First-principles data

Compound	Space group	Functional	Remark	ΔE_mix vs. Pa-3 PbS2 and Pa-3 SnS2 [meV per atom]
rhombohedral Pb1 S8 Sn3	No. 148	DFT-PBEsol	doubtful: the cell and its end members may not have kept one structure	-0.959